Within DFT-PBEsol, the (11-20) surface of NiCo2SiGe in P-6m2 (7.6 Å film) (remark: doubtful: it includes the strain energy of another functional's geometry) is found to have a surface energy of 1.9 J/m2.

The (110) facet of Si₂CGe in I-42d (7.0 Å thick film) was studied in rev-vdW-DF2 (remark: doubtful: it includes the strain energy of another functional's geometry), where its surface energy equals 1.7 J/m2.

Within DFT-PBE, the (101) surface of L10 CoPt in P4/mmm (6.5 Å film) is found to have a work function of 5.2 eV.

Within DFT-r2SCAN, the (100) facet of CaPd₂As₂ in I4/mmm (4.3 Å thick film) is found to have a mean distance to the nearest neighbour of 2.522 Å, a distance between the film's outermost nuclei of 2.559 Å and a shortest distance between two atoms of 2.440 Å.

The (11-20) facet of FeNi in P-6m2 (5.0 Å thick film) was studied in DFT-PBE, where its density of states within about 0.2 eV of the Fermi level equals 1.040 states/eV per atom, its spin polarisation near the Fermi level equals -63.83 % and its largest spin moment on one atom equals 2.968 μB.

GeSiCSn in P3m1 was studied in DFT-PBEsol, where its density of states within about 0.4 eV of the Fermi level equals 0.088 states/eV per atom.

Within HSE06@PBE, Al2BAs3 in P3m1 is found to have a calculated smallest direct gap of 1.143 eV.

The (010) surface of CaZrS3 in Pnma (3.7 Å film) was studied in DFT (LDA) (remark: doubtful: it includes the strain energy of another functional's geometry), where its surface energy equals 0.6 J/m2.

Within DFT (LDA), a 2D form of niobium disulphide in P6₃/mmc (2L) is found to have a density of states within about 0.2 eV of the Fermi level of 0.827 states/eV per atom.

Within DFT-PBE, the (11-20) facet of hexagonal MnCoGe in P6₃/mmc (8.2 Å thick film) is found to have a density of states within about 0.2 eV of the Fermi level of 0.828 states/eV per atom, a spin polarisation near the Fermi level of -17.86 % and a largest spin moment on one atom of 2.975 μB.

Within GFN1-xTB (tight binding), a neutral Ti-site vacancy (V_Ti) (site 1 of 2) in LiTi₃S₆ in P-3m1 (cell size N_atoms = 30) (remark: doubtful: it relaxed to a cell whose proportions differ from the given one's by over 8%) is found to have a density of states within about 0.4 eV of the Fermi level of 1.062 states/eV per atom.

Within DFT (LDA), a 2D form of AgSbBr₄ in P2/m (3L) is found to have an ionization energy of 6.2 eV.

Within DFT-PBEsol, the (110) facet of aluminum antimonide (13.2 Å thick film) is found to have a calculated band gap of 0.7 eV. When bulk AlSb (zincblende, F-43m) is measured, the band gap is 1.58 eV (300 K).

The (100) facet of Ni₃Sn₂ in Pnma (10.6 Å thick film) was studied in DFT-r2SCAN, where its work function equals 4.6 eV.

In₅As₄Sb in I-4m2 was studied in DFT-PBEsol, where its lowest optical phonon at the zone centre (negative if imaginary) equals 33.22 cm⁻¹.

The (11-20) facet of Al₄AsSb₃ in R3m (8.5 Å thick film) was studied in DFT-PBEsol, where its surface energy equals 0.6 J/m2.

Within optB88-vdW, a substitutional Fe dopant (Fe_Pd) in palladium (substitution level 1/27) (remark: doubtful: it includes the strain energy of another functional's geometry) is found to have a substitution energy of 1.0 eV.

Within DFT-r2SCAN, RuPt in P-6m2 is found to have a density of states within about 0.4 eV of the Fermi level of 1.360 states/eV per atom.

Within DFT-PBEsol, the (11-20) facet of Cr₂SbTe in P-6m2 (6.0 Å thick film) is found to have a work function of 4.4 eV.

Within GLLB-SC, SnGeSiN4 in P21/m is found to have a mean electron mass of 0.28 m_e.

Within DFT-r2SCAN, the (010) surface of monoclinic NaOH in P21/m (15.2 Å film) is found to have an electron affinity of 1.1 eV.

Al₆As₂PSb₃ in Cm was studied in PET-OMat-S (machine-learned potential), where its volume equals 26 Å³/atom.

Within HSE06@PBE, the (001) facet of lead(II) fluoride in P4₁2₁2 (6.0 Å thick film) is found to have an electron affinity of 1.7 eV.

The (010) surface of YSc3InN5 in Imm2 (9.2 Å film) was studied in DFT-r2SCAN, where its electron affinity equals 2.7 eV.